Compound; Space group; Case; Functional; Result
Au1 Br1 Cl2; C2/c; -; r2SCAN; "main component V_zz of the chlorine EFG tensor 30.39 10²¹ V/m²; η_Q(Cl) 0.08; ³⁵Cl NQR frequency 30.06 MHz; ³⁵Cl nuclear quadrupole coupling constant 60.04 MHz"
ICl (iodine monochloride); P2_1/c; -; r2SCAN+D4; "main component V_zz of the chlorine EFG tensor 34.41 10²¹ V/m²; η_Q(Cl) 0.06; ³⁵Cl NQR frequency 34.00 MHz; ³⁵Cl nuclear quadrupole coupling constant 67.97 MHz"
Ce1 Cl2 F2; I4/mmm; -; r2SCAN+rVV10; "main component V_zz of the chlorine EFG tensor 4.61 10²¹ V/m²; η_Q(Cl) 0.00; ³⁵Cl NQR frequency 4.55 MHz; ³⁵Cl nuclear quadrupole coupling constant 9.11 MHz"
Cl4 N4 Pt1; I4/m; -; r2SCAN+D4; "main component V_zz of the chlorine EFG tensor 34.62 10²¹ V/m²; η_Q(Cl) 0.08; ³⁵Cl NQR frequency 34.24 MHz; ³⁵Cl nuclear quadrupole coupling constant 68.39 MHz"
Cl3 F3 Te1; R3; -; r2SCAN+D4; "main component V_zz of the chlorine EFG tensor 33.28 10²¹ V/m²; η_Q(Cl) 0.02; ³⁵Cl NQR frequency 32.88 MHz; ³⁵Cl nuclear quadrupole coupling constant 65.75 MHz"
NOClF4; I4cm; -; r2SCAN+D4; "main component V_zz of the chlorine EFG tensor -75.94 10²¹ V/m²; η_Q(Cl) 0.02; ³⁵Cl NQR frequency 75.01 MHz; ³⁵Cl nuclear quadrupole coupling constant 150.01 MHz"
HCl (hydrogen chloride); R3; -; r2SCAN+rVV10; "main component V_zz of the chlorine EFG tensor 29.50 10²¹ V/m²; η_Q(Cl) 0.11; ³⁵Cl NQR frequency 29.20 MHz; ³⁵Cl nuclear quadrupole coupling constant 58.28 MHz"
ICl3 (iodine trichloride); P-1; -; r2SCAN; "main component V_zz of the chlorine EFG tensor 33.73 10²¹ V/m²; η_Q(Cl) 0.15; ³⁵Cl NQR frequency 33.45 MHz; ³⁵Cl nuclear quadrupole coupling constant 66.64 MHz"
Te3Cl2; P2/c; -; r2SCAN+D4; "main component V_zz of the chlorine EFG tensor 17.42 10²¹ V/m²; η_Q(Cl) 0.17; ³⁵Cl NQR frequency 17.29 MHz; ³⁵Cl nuclear quadrupole coupling constant 34.40 MHz"
Cl6 Hg1 Pd1; R-3; -; r2SCAN+rVV10; "main component V_zz of the chlorine EFG tensor 27.12 10²¹ V/m²; η_Q(Cl) 0.50; ³⁵Cl NQR frequency 27.88 MHz; ³⁵Cl nuclear quadrupole coupling constant 53.58 MHz"
Br3 Cl6 Ga1; R-3; -; r2SCAN; "main component V_zz of the chlorine EFG tensor -21.16 10²¹ V/m²; η_Q(Cl) 0.95; ³⁵Cl NQR frequency 23.82 MHz; ³⁵Cl nuclear quadrupole coupling constant 41.79 MHz"
SCl2; Aea2; -; r2SCAN+rVV10; "main component V_zz of the chlorine EFG tensor 38.64 10²¹ V/m²; η_Q(Cl) 0.17; ³⁵Cl NQR frequency 38.34 MHz; ³⁵Cl nuclear quadrupole coupling constant 76.32 MHz"
BrCl6; P622; -; r2SCAN+rVV10; "main component V_zz of the chlorine EFG tensor 52.91 10²¹ V/m²; η_Q(Cl) 0.11; ³⁵Cl NQR frequency 52.36 MHz; ³⁵Cl nuclear quadrupole coupling constant 104.53 MHz"
(SCl2)(I2); P2/c; -; r2SCAN; "main component V_zz of the chlorine EFG tensor 41.18 10²¹ V/m²; η_Q(Cl) 0.19; ³⁵Cl NQR frequency 40.93 MHz; ³⁵Cl nuclear quadrupole coupling constant 81.36 MHz"
Cl4 F2 Te1; I4/m; -; r2SCAN+D4; "main component V_zz of the chlorine EFG tensor 33.31 10²¹ V/m²; η_Q(Cl) 0.04; ³⁵Cl NQR frequency 32.91 MHz; ³⁵Cl nuclear quadrupole coupling constant 65.81 MHz"
SnCl4; P-43m; element: Cl; r2SCAN+rVV10; "main component V_zz of the chlorine EFG tensor 24.86 10²¹ V/m²; η_Q(Cl) 0.00; ³⁵Cl nuclear quadrupole coupling constant 49.11 MHz; ³⁵Cl NQR frequency 24.56 MHz"
Br5 Cl1 Ge1; C2; -; r2SCAN; "main component V_zz of the chlorine EFG tensor 51.73 10²¹ V/m²; η_Q(Cl) 0.01; ³⁵Cl NQR frequency 51.09 MHz; ³⁵Cl nuclear quadrupole coupling constant 102.19 MHz"
CH2ClF; P21; -; r2SCAN; "main component V_zz of the chlorine EFG tensor 34.33 10²¹ V/m²; η_Q(Cl) 0.09; ³⁵Cl NQR frequency 33.96 MHz; ³⁵Cl nuclear quadrupole coupling constant 67.83 MHz"
Ce1 Cl2 F6; Imm2; -; r2SCAN+rVV10; "main component V_zz of the chlorine EFG tensor 80.20 10²¹ V/m²; η_Q(Cl) 0.04; ³⁵Cl NQR frequency 79.24 MHz; ³⁵Cl nuclear quadrupole coupling constant 158.44 MHz"
CCl4 (carbon tetrachloride); P-43m; -; r2SCAN; "main component V_zz of the chlorine EFG tensor 41.61 10²¹ V/m²; η_Q(Cl) 0.00; ³⁵Cl NQR frequency 41.10 MHz; ³⁵Cl nuclear quadrupole coupling constant 82.20 MHz"
Se2Cl2 (diselenium dichloride); P2/c; -; r2SCAN+D4; "main component V_zz of the chlorine EFG tensor 34.57 10²¹ V/m²; η_Q(Cl) 0.12; ³⁵Cl NQR frequency 34.23 MHz; ³⁵Cl nuclear quadrupole coupling constant 68.29 MHz"
tetragonal CsAuCl3 perovskite; -; -; r2SCAN; "main component V_zz of the chlorine EFG tensor 26.88 10²¹ V/m²; η_Q(Cl) 0.06; ³⁵Cl NQR frequency 26.57 MHz; ³⁵Cl nuclear quadrupole coupling constant 53.10 MHz"
Al1 Cl3 O3; P6_3/m; -; r2SCAN+D4; "main component V_zz of the chlorine EFG tensor 63.74 10²¹ V/m²; η_Q(Cl) 0.01; ³⁵Cl NQR frequency 62.96 MHz; ³⁵Cl nuclear quadrupole coupling constant 125.92 MHz"
HgCl2 (mercuric chloride); Pnma; -; r2SCAN+rVV10; "main component V_zz of the chlorine EFG tensor 23.09 10²¹ V/m²; η_Q(Cl) 0.04; ³⁵Cl NQR frequency 22.82 MHz; ³⁵Cl nuclear quadrupole coupling constant 45.62 MHz"
Cl2O; I41/amd; -; r2SCAN+rVV10; "main component V_zz of the chlorine EFG tensor 63.10 10²¹ V/m²; η_Q(Cl) 0.06; ³⁵Cl NQR frequency 62.37 MHz; ³⁵Cl nuclear quadrupole coupling constant 124.65 MHz"